Calculated properties

1. Cs3Sb2(NO3)3F6 (C2/c): r2SCAN meta-GGA avg. Bader charge (Cs) 0.94 e, avg. Bader charge (Sb) 2.19 e, avg. Bader charge (N) 0.88 e, avg. Bader charge (O) -0.58 e, avg. Bader charge (F) -0.77 e
2. C3H6NO5PZn (P2_1/c, no. 14): r2SCAN+rVV10 avg. Bader charge (N) -1.15 e, avg. Bader charge (H) 0.29 e, avg. Bader charge (Zn) 1.41 e, avg. Bader charge (C) 0.47 e, avg. Bader charge (P) 3.70 e, avg. Bader charge (O) -1.42 e
3. HfSnF6 (Fm-3m, no. 225): r2SCAN meta-GGA avg. Bader charge (Hf) 2.92 e, avg. Bader charge (Sn) 1.75 e, avg. Bader charge (F) -0.78 e
4. LaFe4Ga8 (I4/mmm, no. 139): r2SCAN meta-GGA avg. Bader charge (La) 1.39 e, avg. Bader charge (Fe) -0.06 e, avg. Bader charge (Ga) -0.14 e
5. LaMgIr (Pnma, no. 62): r2SCAN meta-GGA avg. Bader charge (La) 1.33 e, avg. Bader charge (Mg) 1.44 e, avg. Bader charge (Ir) -2.77 e
6. CuPt-ordered In0.5Ga0.5As (R3m, no. 160): r2SCAN+rVV10 avg. Bader charge (In) 0.82 e, avg. Bader charge (Ga) 0.76 e, avg. Bader charge (As) -0.79 e
7. Cs2MnPo2 (Ibam): r2SCAN+rVV10 avg. Bader charge (Cs) 0.74 e, avg. Bader charge (Mn) 0.81 e, avg. Bader charge (Po) -1.15 e
8. Tl2SrHgBr6 (R3): r2SCAN+rVV10 avg. Bader charge (Tl) 0.71 e, avg. Bader charge (Sr) 1.58 e, avg. Bader charge (Hg) 0.82 e, avg. Bader charge (Br) -0.64 e
9. Sc2AuGa (Fm-3m, no. 225): r2SCAN meta-GGA avg. Bader charge (Sc) 1.56 e, avg. Bader charge (Au) -1.87 e, avg. Bader charge (Ga) -1.25 e
10. BaCu2SiSe3S (P1, no. 1): r2SCAN+rVV10 avg. Bader charge (Ba) 1.49 e, avg. Bader charge (Cu) 0.38 e, avg. Bader charge (Si) 2.31 e, avg. Bader charge (Se) -1.09 e, avg. Bader charge (S) -1.28 e
11. Ni2Pd (Fd-3m, no. 227): r2SCAN meta-GGA avg. Bader charge (Ni) 0.08 e, avg. Bader charge (Pd) -0.16 e
12. NpOCl3 (P4_2/mnm, no. 136): r2SCAN+rVV10 avg. Bader charge (Np) 2.55 e, avg. Bader charge (O) -1.00 e, avg. Bader charge (Cl) -0.52 e
13. CaPtZn (Cmcm, no. 63): r2SCAN meta-GGA avg. Bader charge (Ca) 1.37 e, avg. Bader charge (Pt) -1.51 e, avg. Bader charge (Zn) 0.14 e
14. C8H6BrCl3O (P-1, no. 2): r2SCAN+rVV10 avg. Bader charge (C) 0.18 e, avg. Bader charge (H) 0.09 e, avg. Bader charge (O) -1.15 e, avg. Bader charge (Br) -0.16 e, avg. Bader charge (Cl) -0.22 e
15. LaCu5Al7 (Imm2, no. 44): r2SCAN meta-GGA avg. Bader charge (La) 1.19 e, avg. Bader charge (Cu) -1.09 e, avg. Bader charge (Al) 0.62 e
16. ordered Ba1.5Ca0.5Sb (Immm, no. 71): r2SCAN+rVV10 avg. Bader charge (Ba) 1.02 e, avg. Bader charge (Ca) 0.92 e, avg. Bader charge (Sb) -1.99 e
17. Sr2GeO4 (Ama2): r2SCAN meta-GGA avg. Bader charge (Sr) 1.63 e, avg. Bader charge (Ge) 2.36 e, avg. Bader charge (O) -1.40 e
18. Ca3Cu6P5 (Pmmn): r2SCAN meta-GGA avg. Bader charge (Ca) 1.41 e, avg. Bader charge (Cu) 0.14 e, avg. Bader charge (P) -1.01 e
19. Zr4AuC2 (Cmcm, no. 63): r2SCAN meta-GGA avg. Bader charge (Zr) 1.63 e, avg. Bader charge (Au) -2.13 e, avg. Bader charge (C) -2.19 e
20. K6ZnO4 (P6_3mc, no. 186): r2SCAN meta-GGA avg. Bader charge (K) 0.78 e, avg. Bader charge (Zn) 1.12 e, avg. Bader charge (O) -1.45 e
21. TiWO4 (Cmmm, no. 65): r2SCAN+U avg. Bader charge (Ti) 2.41 e, avg. Bader charge (W) 2.56 e, avg. Bader charge (O) -1.24 e
22. La2Rh2In3 (C2/m, no. 12): r2SCAN meta-GGA avg. Bader charge (La) 1.36 e, avg. Bader charge (Rh) -1.17 e, avg. Bader charge (In) -0.13 e
23. WRh4Ir2 (C2/m): r2SCAN meta-GGA avg. Bader charge (W) 1.25 e, avg. Bader charge (Rh) -0.10 e, avg. Bader charge (Ir) -0.43 e
24. La7Ni16 (I-42m, no. 121): r2SCAN meta-GGA avg. Bader charge (La) 1.22 e, avg. Bader charge (Ni) -0.53 e
25. orthorhombic CrI2: r2SCAN+U+rVV10 avg. Bader charge (Cr) 1.11 e, avg. Bader charge (I) -0.55 e
26. LuCoGa5 (P4/mmm, no. 123): r2SCAN meta-GGA avg. Bader charge (Lu) 1.45 e, avg. Bader charge (Co) -0.57 e, avg. Bader charge (Ga) -0.18 e
27. Rb3MoH7 (Fmm2): r2SCAN meta-GGA avg. Bader charge (Rb) 0.81 e, avg. Bader charge (Mo) 1.35 e, avg. Bader charge (H) -0.54 e
28. RhPt9In2 (P4/mmm, no. 123): r2SCAN meta-GGA avg. Bader charge (Rh) 0.34 e, avg. Bader charge (Pt) -0.29 e, avg. Bader charge (In) 1.15 e
29. BaHf(PO4)2 (P-3, no. 147): r2SCAN meta-GGA avg. Bader charge (Ba) 1.72 e, avg. Bader charge (Hf) 2.84 e, avg. Bader charge (P) 3.90 e, avg. Bader charge (O) -1.54 e
30. Y4AsTe3 (Cmmm): r2SCAN+rVV10 avg. Bader charge (Y) 1.67 e, avg. Bader charge (As) -2.13 e, avg. Bader charge (Te) -1.52 e
31. Sc2O2Se (P6_3/mmc, no. 194): r2SCAN meta-GGA avg. Bader charge (Sc) 2.00 e, avg. Bader charge (O) -1.37 e, avg. Bader charge (Se) -1.26 e
32. CaTiAs2 (R-3m, no. 166): r2SCAN meta-GGA avg. Bader charge (Ca) 1.39 e, avg. Bader charge (Ti) 1.57 e, avg. Bader charge (As) -1.48 e